Computed values

* Ga<sub>4</sub>In<sub>8</sub>Sb<sub>9</sub>P<sub>3</sub> (Fmm2): DFT-PBEsol energy of mixing ΔE<sub>mix</sub> (reference states: In<sub>2</sub>GaP<sub>3</sub> and In<sub>2</sub>GaSb<sub>3</sub>, both in space group P-4m2) 21.38 meV/atom
* Ba3CaFe2O9 (P-3m1), neutral Ca-on-Ba antisite (site 1 of 2), 30-atom cell: r2SCAN-L calculated largest E<sub>g</sub> near the Fermi energy 0.619 eV, calculated energy gap between occupied and unoccupied states 0.619 eV
* CuTa<sub>4</sub>Te<sub>4</sub>Se<sub>4</sub> (F-43m), neutral antisite selenium on the tellurium sublattice (Se<sub>Te</sub>), supercell size: 52 atoms, reference: pure elements: optB86b-vdW (remark: doubtful: it includes the strain energy of another functional's geometry) formation enthalpy -0.37 eV
* NiAgCu2 (R3m): DFT-r2SCAN (remark: doubtful) maximum local spin moment 0.391 μ_B